r2SCAN meta-GGA predicts that monoclinic Hf0.5Zr0.5O2 of space group P21/c doped with Gd (6.25% of cation sites) and Si (3.12% of cation sites), compensated by vacancies on 1.56% of O sites (fully relaxed Zr15Hf14Gd2SiO63 supercell, one special quasi-random structure) (remark: not checked against measurements) has a mean optical permittivity of 4.57.